[r2SCAN+rVV10] rhombohedral ZnTiO₃(0001) with a tetragonal WSi₂(110) overlayer (remark: this method failed a lab check: work of separation): work of separation = 1.02 J/m²
[r2SCAN+rVV10] rhombohedral Sr₂NBr(101̄4) with a hexagonal Re(101̄0) overlayer (remark: this method failed a lab check: work of separation): work of separation = 2.18 J/m²
[r2SCAN+rVV10] P63/mmc Sr(10-11) on I4/m Ba2CaWO6(001) (remark: this method failed a lab check: work of separation): work of separation = 1.72 J/m²
[r2SCAN+rVV10] Pnma TiSi(001) on F-43m InAs(110) (remark: this method failed a lab check: work of separation): work of separation = 1.31 J/m²
[r2SCAN+rVV10] Ag(001) coating on Na₂O(110) (antifluorite type) (remark: this method failed a lab check: a work of adhesion's change between two substrates): work of separation = 0.950 J/m², work of adhesion (at most twice the metal's surface energy) = 0.953 J/m², contact angle = 105 degrees
[r2SCAN+rVV10] I4/mmm La2O2Te(101) on Pnma Sb2Se3(100): work of separation = 0.378 J/m², shortest distance across = 2.94 Å, interface dipole = -1.59 eV
[r2SCAN+rVV10] tetragonal MoO₂(100) with a cubic Ni₃Ge(110) overlayer, lattice match 2: work of separation = 2.00 J/m², shortest distance across = 1.85 Å, contact potential = -1.89 eV
[r2SCAN+rVV10] fcc Cu(100) with a cubic YSe(100) overlayer, lattice match 2: work of separation = 1.68 J/m², shortest distance across = 2.64 Å, contact potential = -1.87 eV
[r2SCAN+rVV10] P21/m Pt6Si5(001) on Fm-3m TiC(100): work of separation = 2.77 J/m², shortest distance across = 1.90 Å, contact potential = 0.573 eV
[r2SCAN+rVV10] tetragonal SrCu₂O₂(100) with a cubic Si(110) overlayer: work of separation = 1.45 J/m², shortest distance across = 1.70 Å, interface dipole = 1.88 eV
[r2SCAN+rVV10] TiSi₂(001) [Fddd] with an antiperovskite Ti₃InN(110) overlayer: work of separation = 4.19 J/m², shortest distance across = 2.40 Å, contact potential = -0.166 eV
[r2SCAN+rVV10] P4/nmm HfSiS(001) on F-43m BP(110) (remark: this method failed a lab check: work of separation): work of separation = 0.291 J/m²
[r2SCAN+rVV10] hexagonal Ru(0001) with a rhombohedral Y₂C(0001) overlayer: work of separation = 3.66 J/m², shortest distance across = 2.81 Å, contact potential = -1.09 eV
[r2SCAN+rVV10] cubic Ir(110) with an orthorhombic Ir₂Si(001) overlayer: work of separation = 5.55 J/m², shortest distance across = 2.46 Å, contact potential = -0.0893 eV
[r2SCAN+rVV10] orthorhombic Zr₃AlN(001) with a fluorite-type NiSi₂(111) overlayer: work of separation = 2.88 J/m², shortest distance across = 2.43 Å, contact potential = 0.825 eV
[r2SCAN+rVV10] orthorhombic BaPd(111) with a hexagonal Be(0001) overlayer, lattice match 3: work of separation = 1.96 J/m², shortest distance across = 2.16 Å, contact potential = 2.75 eV
[r2SCAN+rVV10] monoclinic Zn₃Mo₂O₉(102̄) with a cubic NaF(100) overlayer: work of separation = 0.360 J/m², shortest distance across = 1.97 Å, interface dipole = -0.883 eV
[r2SCAN+rVV10] orthorhombic Cd₂GeAs₄(100) with a rhombohedral Sb(0001) overlayer (remark: this method failed a lab check: work of separation): work of separation = 0.479 J/m²
[r2SCAN+rVV10] cubic HfB₁₂(110) with a bcc Na(110) overlayer: work of separation = 1.83 J/m², shortest distance across = 2.60 Å, contact potential = -1.56 eV
[r2SCAN+rVV10] W(110) coating on VC(001) (rock salt type): work of separation = 4.37 J/m², work of adhesion (at most twice the metal's surface energy) = 4.37 J/m², contact angle = 83.2 degrees, spacing = 1.47 Å
[r2SCAN+rVV10] cuprite Cu₂O(111) with a cubic Rb₂S(111) overlayer: work of separation = 0.589 J/m², shortest distance across = 2.14 Å, interface dipole = -2.28 eV
[r2SCAN+rVV10] P63/mmc Ti(0001) on Fm-3m ScAs(100), fit 2: work of separation = 2.83 J/m², shortest distance across = 2.62 Å, contact potential = 0.323 eV
[r2SCAN+rVV10] cubic FeSi(100) with an ε-GaSe(0001) overlayer: work of separation = 0.743 J/m², shortest distance across = 2.33 Å, interface dipole = -0.320 eV
[r2SCAN+rVV10] Cmcm Pd3S(001) on Pm-3n V3Si(110): work of separation = 4.84 J/m², shortest distance across = 2.29 Å, contact potential = 1.55 eV